DFT results

compound	space group	functional	remark	alloy formation enthalpy from the Pban parent compounds HfZrO₄ and HfTiO₄ [meV/atom]
tetragonal ordered Hf₀.₅Zr₀.₂₅Ti₀.₂₅O₂	P4̄2m	PBE	doubtful: the cell and its end members may not have kept one structure	-7.194